{"compound": "ScInN2", "space_group": "R-3m", "method": "revPBE", "remark": "doubtful", "direction-averaged hole mass m_h (harmonic mean) [m_e]": 0.434}